Calculations on the Al0.8125Ga0.1875N/Al0.1875Ga0.8125N interface, (0001) orientation, at the in-plane lattice constant of Al0.1875Ga0.8125N with HSE06 + spin-orbit coupling (remark: this method failed a lab check: barrier for holes) yield a barrier height for holes going from Al0.8125Ga0.1875N to Al0.1875Ga0.8125N of -0.356 eV. With HSE06 + spin-orbit coupling, we obtain for the Zn0.1875Mg0.8125S/GaAs0.625P0.375 interface, (110) orientation, at the in-plane lattice constant of GaAs0.625P0.375 a barrier height for holes going from Zn0.1875Mg0.8125S to GaAs0.625P0.375 of -2.295 eV, a computed Eg(Zn0.1875Mg0.8125S) of 4.230 eV and a computed Eg(GaAs0.625P0.375) of 1.818 eV. With HSE06 + spin-orbit coupling, we obtain for the AlAs/ZnS0.6875Te0.3125 interface, (110) orientation, at the in-plane lattice constant of GaAs a barrier height for holes going from AlAs to ZnS0.6875Te0.3125 of 0.151 eV, a computed Eg(AlAs) of 1.969 eV and a computed Eg(ZnS0.6875Te0.3125) of 1.954 eV. With a dielectric-dependent hybrid + spin-orbit coupling, we obtain for the LaYO3/Ca0.5Pb0.5ZrO3 interface, (001) orientation, at the in-plane lattice constant of BaSnO3 a barrier height for holes going from LaYO3 to Ca0.5Pb0.5ZrO3 of -0.891 eV, a computed Eg(LaYO3) of 6.851 eV and a computed Eg(Ca0.5Pb0.5ZrO3) of 4.360 eV. With HSE06 + spin-orbit coupling, we obtain for the Hg0.5Zn0.5S/GaAs interface, (110) orientation, at the in-plane lattice constant of GaAs a barrier height for holes going from Hg0.5Zn0.5S to GaAs of -1.025 eV, a computed Eg(Hg0.5Zn0.5S) of 1.574 eV and a computed Eg(GaAs) of 1.304 eV. With a dielectric-dependent hybrid + spin-orbit coupling, we obtain for the β-Al0.25In0.25Ga1.5O3/β-Al1.5In0.25Ga0.25O3 interface, (010) orientation, at the in-plane lattice constant of β-Al0.25In0.25Ga1.5O3 (remark: this method failed a lab check: barrier for holes) a barrier height for holes going from β-Al0.25In0.25Ga1.5O3 to β-Al1.5In0.25Ga0.25O3 of 0.196 eV. Calculations on KTaO3/KTa0.75Nb0.25O3 on KTaO3(001) with a dielectric-dependent hybrid + spin-orbit coupling yield a barrier height for holes going from KTaO3 to KTa0.75Nb0.25O3 of -0.055 eV, a computed Eg(KTaO3) of 3.775 eV and a computed Eg(KTa0.75Nb0.25O3) of 3.451 eV. Calculations on the Al0.9375Ga0.0625P0.8125Sb0.1875/Hg0.125Zn0.875S0.875Te0.125 interface, (110) orientation, at the in-plane lattice constant of GaAs with HSE06 + spin-orbit coupling yield a barrier height for holes going from Al0.9375Ga0.0625P0.8125Sb0.1875 to Hg0.125Zn0.875S0.875Te0.125 of 0.574 eV, a computed Eg(Al0.9375Ga0.0625P0.8125Sb0.1875) of 1.648 eV and a computed Eg(Hg0.125Zn0.875S0.875Te0.125) of 1.994 eV.